Computed values

formula	space group	system	functional	result
PbCdTe$_2$	P$\bar{4}$m2, no. 115	-	PET-MAD-S 1.6 (machine-learned potential)	lowest optical phonon at the zone centre (negative if imaginary) 20.95 cm⁻¹
K$_2$CuAsCl$_6$	Fm$\bar{3}$m, no. 225	in the K$_2$CuSbCl$_6$ lattice	SevenNet-l3i5 (machine-learned potential)	lowest optical phonon at the zone centre (negative if imaginary) -76.46 cm⁻¹
HfZrO$_4$	P$\bar{4}$m2, no. 115	+1% biaxial strain parallel to (001)	PBEsol	lowest optical phonon at the zone centre (negative if imaginary) 72.48 cm⁻¹
GeSiO4	Cmmm	+1.6% biaxial strain in the (001) plane	LDA	lowest optical phonon at the zone centre (negative if imaginary) 182.9 cm⁻¹
AgCu$_2$Al$_3$	Fmm2, no. 42	-	PET-OMat-S (machine-learned potential)	lowest optical phonon at the zone centre (negative if imaginary) 83.36 cm⁻¹
Si$_3$C	P$\bar{4}$m2, no. 115	-	LDA	lowest optical phonon at the zone centre (negative if imaginary) 191.9 cm⁻¹
GeSn$_8$C	Imm2, no. 44	-	MACE-MPA-0 (machine-learned potential)	lowest optical phonon at the zone centre (negative if imaginary) 17.37 cm⁻¹
Sn$_2$GeSiO$_8$	Cmmm, no. 65	under uniaxial strain of -1.2% in the [001] direction	PBEsol	lowest optical phonon at the zone centre (negative if imaginary) 121.1 cm⁻¹; mean electronic relative permittivity 4.312; long-wavelength refractive index (mean over directions) 2.076
WMo	Cmme	-	PBE	lowest optical phonon at the zone centre (negative if imaginary) 101.7 cm⁻¹
WP	P-6m2	-	PW91	lowest optical phonon at the zone centre (negative if imaginary) 384.1 cm⁻¹
NiAuIn$_2$	P2/m, no. 10	-	PET-OMat-S (machine-learned potential)	lowest optical phonon at the zone centre (negative if imaginary) 39.76 cm⁻¹
MoReS$_4$	-	isolated sheet, uniaxial ε = -0.5% along the shortest lattice translation	PBEsol	lowest optical phonon at the zone centre (negative if imaginary) 118.2 cm⁻¹
Pb$_2$SeTe	R$\bar{3}$m, no. 166	(0001) plane strained biaxially by +2%, remaining dimensions unchanged	PBEsol	lowest optical phonon at the zone centre (negative if imaginary) 18.30 cm⁻¹
rocksalt ZnO	Fm$\bar{3}$m, no. 225	under uniaxial strain of +2% in the [110] direction	rigid-ion Morse (force field)	lowest optical phonon at the zone centre (negative if imaginary) 296.9 cm⁻¹
pyrite-type PdS2	Pa-3	-	PBEsol	lowest optical phonon at the zone centre (negative if imaginary) 88.56 cm⁻¹
Al$_3$PAsSb	P3m1, no. 156	shear strain of +0.75% between the [0001] and [11$\bar{2}$0] directions	r2SCAN	lowest optical phonon at the zone centre (negative if imaginary) 58.85 cm⁻¹
InGa$_2$Sb$_3$	P6$_3$mc, no. 186	-	PET-OMat-S (machine-learned potential)	lowest optical phonon at the zone centre (negative if imaginary) 23.51 cm⁻¹
NbMoSi4	Cmmm	-	PET-OMat-S (machine-learned potential)	lowest optical phonon at the zone centre (negative if imaginary) 178.2 cm⁻¹
SiGe	P$\bar{6}$m2, no. 187	-	LDA	lowest optical phonon at the zone centre (negative if imaginary) 54.41 cm⁻¹
WTe2	-	sheet, +1.6% biaxial strain in its plane	CHGNet 0.3.0 (machine-learned potential)	lowest optical phonon at the zone centre (negative if imaginary) 82.00 cm⁻¹
TiSSe	P3m1, no. 156	in the HfSSe lattice	optB88-vdW	lowest optical phonon at the zone centre (negative if imaginary) 30.93 cm⁻¹
FePtMn2	F-43m	-	SevenNet-0 (machine-learned potential)	lowest optical phonon at the zone centre (negative if imaginary) 123.4 cm⁻¹
CsCl-type CoGa	-	under uniaxial strain of -3.6% in the [110] direction	PET-OMAD-S (machine-learned potential)	lowest optical phonon at the zone centre (negative if imaginary) 223.2 cm⁻¹
PbZnSe$_2$	I4/mcm, no. 140	-	PET-MAD-S 1.6 (machine-learned potential)	lowest optical phonon at the zone centre (negative if imaginary) -50.18 cm⁻¹